At the PET-OMAD, anharmonic (SCPH), on a structure that the potential relaxed and DFT didn't level, CuAu2AsO4 (P1) (temperature: 300) shows a lowest static frequency in the superlattice at 300 K by SCPH in a learned potential of 10 cm⁻¹, a static frequency of the softest mode that doubles the cell at 300 K by SCPH in a learned potential of 10 cm⁻¹, a static frequency of the lowest optical mode at Γ, if it's polar, at 300 K by SCPH in a learned potential of 46 cm⁻¹, an anharmonicity σ, with zero-point motion, at 300 K by SCPH in a learned potential of 0.287, a vibrational free energy at 300 K by SCPH in a learned potential of 1.2 meV per atom and a temperature from which it is stable by SCPH in a learned potential of 0.0 K. At the PET-MAD, anharmonic (SCPH), on a structure that the potential relaxed and DFT didn't level, rock salt LuN (temperature: 300) shows a lowest static frequency in the superlattice at 300 K by SCPH in a learned potential of 70 cm⁻¹, a static frequency of the softest mode that doubles the cell at 300 K by SCPH in a learned potential of 105 cm⁻¹, a static frequency of the lowest optical mode at Γ, if it's polar, at 300 K by SCPH in a learned potential of 320 cm⁻¹, an anharmonicity σ, with zero-point motion, at 300 K by SCPH in a learned potential of 0.15, a vibrational free energy at 300 K by SCPH in a learned potential of 21.6 meV per atom and a temperature from which it is stable by SCPH in a learned potential of 0.0 K. According to PET-OMAD, anharmonic (SCPH), on a structure that the potential relaxed and DFT didn't, CaPdBi2 (P4/nmm) (temperature: 300) has a lowest static frequency in the superlattice at 300 K by SCPH in a learned potential of 19 cm⁻¹, a static frequency of the softest mode that doubles the cell at 300 K by SCPH in a learned potential of 19 cm⁻¹, an anharmonicity σ, with zero-point motion, at 300 K by SCPH in a learned potential of 0.30, a vibrational free energy at 300 K by SCPH in a learned potential of -69.2 meV per atom, a temperature from which it is stable by SCPH in a learned potential of 0.0 K and an anharmonicity σ, without zero-point motion, at 300 K by SCPH in a learned potential of 0.30. At the PET-OMat, anharmonic (SCPH), on a structure that the potential relaxed and DFT didn't level, chalcopyrite CuGaS<sub>2</sub> (temperature: 300) shows a lowest static frequency in the superlattice at 300 K by SCPH in a learned potential of 44 cm⁻¹, a static frequency of the softest mode that doubles the cell at 300 K by SCPH in a learned potential of 62 cm⁻¹, a static frequency of the lowest optical mode at Γ, if it's polar, at 300 K by SCPH in a learned potential of 72 cm⁻¹, an anharmonicity σ, with zero-point motion, at 300 K by SCPH in a learned potential of 0.27, a vibrational free energy at 300 K by SCPH in a learned potential of -10.0 meV per atom and a temperature from which it is stable by SCPH in a learned potential of 0.0 K.